- monoclinic HfO2 in P2_1/c, V_O-F_O pair, at O sites with 4 Hf neighbors (average 2.20 Å) and 3 Hf neighbors (average 2.08 Å), spin moment 0 μB in the +1 charge state and 1 μB in the 0 charge state: HSE06 (remark: such barriers missed their lab check, and real ones can be far lower) classical electron-capture energy barrier from the crossing of the configuration-coordinate curves, initial charge +1 0.00 eV, Eb (Marcus), electron capture, q = +1 0.00 eV